DFT results

* α-NiS in P6_3/mmc, uniaxially strained by -1% along [1-100]: DFT-PBE (remark: doubtful) mean Fermi velocity 3.472 10⁵ m/s
* Mn2 Sn1 W1 in Fm-3m: DFT-PBEsol mean Fermi velocity 2.803 10⁵ m/s
* Tl3 Y1 in Pm-3m, constrained to the YIn3 lattice: DFT-PBEsol (remark: doubtful) mean Fermi velocity 7.740 10⁵ m/s
* Ge1 Ti1 in P6_3/mmc: DFT-PBEsol (remark: doubtful) mean Fermi velocity 3.241 10⁵ m/s
* hcp Zn in P6_3/mmc, uniaxially strained by +2% along [0001]: PBE+D3(BJ) (remark: doubtful) mean Fermi velocity 14.58 10⁵ m/s, energy relative to the unstrained cell 2.867 meV/atom
* Mo1 N2 Ti1 in P-3m1, constrained to the ZrMoN2 lattice: DFT-r2SCAN mean Fermi velocity 3.332 10⁵ m/s
* Ga1 In1 Sb2 in Cm: DFT-r2SCAN (remark: doubtful) mean Fermi velocity 9.243 10⁵ m/s
* AgIn in P3m1, -0.8% uniaxial strain along [0001]: DFT-PBEsol mean Fermi velocity 9.443 10⁵ m/s, energy relative to the unstrained cell 0.411 meV/atom, uniaxial stress, positive in tension -0.789 GPa
* Ba1 Sb2 in C2/m: DFT (LDA) mean Fermi velocity 5.990 10⁵ m/s
* fcc Ag: WC mean Fermi velocity 14.30 10⁵ m/s
* Nb1 Re2 in I4/mmm: DFT-PBE (remark: doubtful) mean Fermi velocity 5.917 10⁵ m/s
* C1 Nb1 Ta1 in P3m1, under biaxial strain of -3% in the (11-20) plane: DFT-PBEsol (remark: doubtful) mean Fermi velocity 3.274 10⁵ m/s
* Ni1 W1 in P4/mmm, under biaxial strain of -1.2% in the (001) plane: DFT-PBE mean Fermi velocity 3.929 10⁵ m/s, energy relative to the unstrained cell 4.806 meV/atom, mean in-plane stress, positive in tension -4.372 GPa
* hcp Ir in P6_3/mmc: DFT-PBEsol (remark: doubtful) mean Fermi velocity 5.381 10⁵ m/s
* Ti2SeS in Pmm2: DFT-PBE mean Fermi velocity 2.096 10⁵ m/s
* N1 Zr1 in P6_3/mmc, uniaxially strained by +1% along [0001]: TPSS (remark: doubtful) mean Fermi velocity 4.647 10⁵ m/s